DFT results

Formula; Symmetry; System; Method; Computed minimum vertical band gap [eV]
NaAg3HfS4; P-43m; +3.38% shear strain between [001] and [110]; HSE12s; 3.036
Ga₂CuAuO₄; P6̄m2; at 4 GPa; AM05; 1.548